Computed values

Formula	Space group	System	Method	Surface energy [J/m2]
Sr2NiWO6	I4/m	(101) surface	r2SCAN+U	1.2